r2SCAN predicts that hexagonal NiZnGe in P63/mmc has a ΔHf of 0.04 eV per atom.

r2SCAN predicts that α-MoSi2 in I4/mmm has a ΔHf of -0.47 eV per atom. Experimentally, it has a formation enthalpy of -131.4 kJ/mol (298 K).